First-principles data

Formula & Space group & System & Theory & Remark & Result \\
\hline
cubic Sc2O3 & Ia-3 & Zr on Sc's site next to interstitial H, charge 0, on the Sc site with 6 O at 2.08 to 2.16 Å, atom: Sc with 6 O at 2.07 to 2.22 Å and 1 H at 2.11 Å, 2.1 Å from the defect & HSE06 ΔSCF on r²SCAN geometries & such values missed their lab check, which had only other elements & Sc 2p BE shift referenced to the same crystallographic site in the pristine host -0.09 eV; Sc 2p XPS chemical shift vs. the mean of all scandium sites in the defect-free crystal -0.12 eV \\
monoclinic HfO2 & P21/c & Mg on Hf's site next to Sc on Hf's site, charge -1, atom: Sc with 6 O at 2.07 to 2.25 Å, part of the defect & r²SCAN ΔSCF & such values missed their lab check, which had only other elements & Sc 2p core-level binding energy shift relative to substitutional Sc on the Hf site in charge state -1 0.07 eV; initial-state term of ΔE_B(Sc 2p) (reference: Sc on the Hf site, defect charge -1) 0.09 eV; final-state component of the Sc 2p CLS (vs. Sc_Hf with q = -1) -0.02 eV \\